Calculated properties

NaCuS [P63/mmc] / DFT-r2SCAN / mass per unit volume 3.72 g/cc / energy above the convex hull of competing phases 11 meV/atom / cohesive energy Ec 3.44 eV per atom